Simulation summary

the second intermediate in the aqueous cleavage of the Ge-Ge bond of GeH(OH)2-GeH3 (a cluster model of germanium) by water (helped by NH3) (3 further explicit waters, etchant at 1 mol/L, associative path; at this point: with the bond broken and a new group on the center) was studied in ωB97M-V/SMD//B3LYP-D4, where its intrinsic atomic orbital charge on the central Ge equals 1.49 e and its intrinsic atomic orbital charge on the leaving Ge equals -0.38 e.

the 2nd intermediate in Ge-Si cleavage with NH2O⁻(aq) as the etching species and the GeH2(OH)-SiH3 cluster standing in for SiGe (3 further explicit waters, etchant at 1 mol/L, associative path; at this point: with the bond broken and a new group on the center) was studied in ωB97M-V/SMD//B3LYP-D4, where its intrinsic atomic orbital charge on the central Ge equals 1.17 e and its intrinsic atomic orbital charge on the leaving Si equals -0.28 e.

Within ωB97M-V/SMD//B3LYP-D4, the second intermediate in the aqueous oxidation of the Ge-Si bond of Ge(OH)3-SiH3 (a cluster model of SiGe) by H2O2 with F⁻ (3 further explicit waters, etchant at 1 mol/L, its parts already together, multistep oxidation; at this point: with the bond broken and nothing in its place) is found to have an intrinsic atomic orbital charge on the central Ge of 0.79 e and an intrinsic atomic orbital charge on the leaving Si of 1.08 e.